Calculations on Sb in place of Si at the coincidence heterointerface of tetragonal MoSi2(110) and pure Ti(0001) (one solute atom per 0.71 nm², with Ti strained 2.8% and 2.5% to fit a 4:9 surface-cell match at 0.1° rotation) with RPBE (remark: the same calculation in r2SCAN missed its lab check; an idealized interface, with no sites tried inside the Ti; a lower structure may exist; a lower, rearranged form isn't counted; the conductor would break within itself first) yield a Rice-Wang ΔW_sep per solute, solute retained on the cleaved Ti surface (< 0 embrittling) of -1.93 eV.
With r2SCAN, we obtain for Mn_Si at the coincidence-site interface between C54 TiSi2(001) and WC-structure TaN(0001) terminated by Ta (1 solute atom/1.38 nm², supercell matching 7:19 surface cells, rotation θ = 4.2°, ε(TaN) = -1.2%, -1.8%, with a < b < c) (remark: this method missed its lab check; an idealized interface, with no sites tried inside the TaN; may depend strongly on the coverage; the host has moments that may be an artifact; the conductor would break within itself first) a Rice-Wang embrittlement energy per solute atom, signed negative for embrittlers and positive for cohesion enhancers, solute ending up on the TiSi2 fracture surface of -0.19 eV and a change in ideal work of separation per unit area on solute segregation, solute remaining on the TiSi2 surface of -0.02 J/m².
With PBEsol, we obtain for niobium solute at the Σ11[1-10](113) symmetrical tilt grain boundary in face-centered cubic rhodium (one impurity atom per 0.84 nm²) (remark: only its sign in r2SCAN was checked against measurements) a Rice-Wang change in work of separation per solute atom, solute left in its as-cleaved position (negative if embrittling) of -0.04 eV.
With r2SCAN, we obtain for Si substituting for Al at the coincidence interface of Al-terminated θ-CuAl2(001) with Ti(0001) (one solute atom per 1.08 nm², matched at 3:15 surface cells, rotated by 15°, Ti strained by 0.1% and -3.6%) (remark: this method missed its lab check; an idealized interface, with no sites tried inside the Ti; the partner has distorted; may depend strongly on the coverage; the host has moments that may be an artifact; the interface was relaxed in a higher electronic state; the fracture surfaces are metastable; the conductor would break within itself first) a Rice-Wang ΔW_sep per solute, solute retained on the cleaved Ti surface (< 0 embrittling) of 0.07 eV and a work of separation with solute minus that without, per area (solute on the Ti side of the fracture) of 0.01 J/m².
With r2SCAN, we obtain for the F-doped (20-21)[1-210] symmetric tilt GB in hcp Ru (one impurity atom per 0.72 nm²) (remark: only its sign was checked against measurements; the host has moments that may be an artifact) a free-surface minus interface segregation energy per solute atom (Rice-Wang, negative = embrittling), with the most stable site on either fracture surface of -3.69 eV and a work of separation with solute minus that without, per area (solute at the most stable site of either fracture surface) of -0.82 J/m².
Calculations on sigma-5 (310)[001] symmetric tilt grain boundary in fcc Al with Ti impurity (one impurity atom per 1.01 nm²) with PBEsol (remark: only its sign in r2SCAN was checked against measurements; may depend on the cell's size) yield a free-surface minus interface segregation energy per solute atom (Rice-Wang, negative = embrittling), with the most stable site on either fracture surface of 0.14 eV.
Calculations on Zn impurity at the Σ9 (114)[1-10] symmetric tilt grain boundary in body-centered cubic W (one impurity atom per 0.85 nm²) with r2SCAN (remark: only its sign was checked against measurements) yield a Rice-Wang change in work of separation per solute atom, solute left in its as-cleaved position (negative if embrittling) of -1.39 eV and a change in work of separation per unit area (solute left in its as-cleaved position) of -0.26 J/m².
With RPBE, we obtain for Zn on the Ti site at the (113) twin boundary in C54 TiSi2 (one impurity atom per 0.72 nm², a being the shortest cell edge and c the longest) (remark: not checked against measurements; the fracture surfaces are metastable) a free-surface minus interface segregation energy per solute atom (Rice-Wang, negative = embrittling), with the most stable site on either fracture surface of -1.01 eV.
Calculations on sigma-5 (310)[001] symmetric tilt grain boundary in fcc Ir with Pd impurity (one impurity atom per 0.94 nm²) with r2SCAN (remark: only its sign was checked against measurements) yield a free-surface minus interface segregation energy per solute atom (Rice-Wang, negative = embrittling), with the most stable site on either fracture surface of -0.68 eV and a work of separation with solute minus that without, per area (solute at the most stable site of either fracture surface) of -0.12 J/m².
Calculations on C in place of Si at the coincidence heterointerface of tetragonal MoSi2(110) and Si-terminated zinc-blende (3C) SiC(111) (one solute per 0.71 nm² of interface, lattice-matched at 4:9 surface cells with a 0.1° twist, mismatch strain of -2% and -2.3% taken up by SiC) with PBEsol (remark: the same calculation in r2SCAN missed its lab check; an idealized interface, with no sites tried inside the SiC; a lower, rearranged form isn't counted; includes a transfer of charge that parted faces wouldn't have) yield a Rice-Wang embrittlement energy per solute atom, signed negative for embrittlers and positive for cohesion enhancers, solute ending up on the SiC fracture surface of -0.86 eV.
Calculations on W substituting for Si at the coincidence interface of tetragonal MoSi2(110) with Ti-terminated TiN(111) (one solute atom per 0.71 nm², matched at 4:9 surface cells, rotated by 0.1°, TiN strained by 0.9% and 0.6%) with PBEsol (remark: the same calculation in r2SCAN missed its lab check; an idealized interface, with no sites tried inside the TiN; the conductor would break within itself first) yield a Rice-Wang embrittlement energy per solute atom, signed negative for embrittlers and positive for cohesion enhancers, solute ending up on the MoSi2 fracture surface of -0.62 eV.
With PBEsol, we obtain for O substituting for N at the Σ5 (210)[001] symmetric tilt grain boundary in rock-salt TiN (one impurity atom per 0.80 nm²) (remark: not checked against measurements) a free-surface minus interface segregation energy per solute atom (Rice-Wang, negative = embrittling), with the most stable site on either fracture surface of -0.43 eV.
Calculations on P on the Ir site at the coincidence interface between IrAl(110) and Ta-terminated TaN(0001) in the WC structure (one solute per 1.14 nm² of interface, lattice-matched at 9:16 surface cells with a 5.9° twist, mismatch strain of -0.4% and -4.2% taken up by TaN) with RPBE (remark: the same calculation in r2SCAN missed its lab check; an idealized interface, with no sites tried inside the TaN; the conductor would break within itself first) yield a Rice-Wang embrittlement energy per solute atom, signed negative for embrittlers and positive for cohesion enhancers, solute ending up on the TaN fracture surface of -2.07 eV.
Calculations on Sb solute at the Σ13 (320)/[001] symmetrical tilt grain boundary of fcc Cu (one impurity atom per 0.69 nm²) with r2SCAN (remark: only its sign was checked against measurements) yield a free-surface minus interface segregation energy per solute atom (Rice-Wang, negative = embrittling), with the most stable site on either fracture surface of -1.34 eV and a work of separation with solute minus that without, per area (solute at the most stable site of either fracture surface) of -0.31 J/m².
With PBEsol, we obtain for Ru at the coherent interface of Ir(111) with Ru(0001) (one solute atom per 0.77 nm², with Ru strained 0.5% and 0.5% to fit a 1:1 surface-cell match at 0° rotation) (remark: the same calculation in r2SCAN missed its lab check; an idealized interface, with no sites tried inside the Ru; the conductor would break within itself first) a Rice-Wang ΔW_sep per solute, solute retained on the cleaved Ru surface (< 0 embrittling) of 1.61 eV.
With r2SCAN, we obtain for Ru segregated to the coincidence interface between Rh(111) and Ti(0001) (one solute atom per 1.00 nm², with Ti strained 1.6% and 1.6% to fit a 16:13 surface-cell match at 13.9° rotation) (remark: this method missed its lab check; an idealized interface, with no sites tried inside the Ti; a lower structure may exist; the conductor would break within itself first) a Rice-Wang ΔW_sep per solute, solute retained on the cleaved Ti surface (< 0 embrittling) of -0.21 eV and a work of separation with solute minus that without, per area (solute on the Ti side of the fracture) of -0.03 J/m².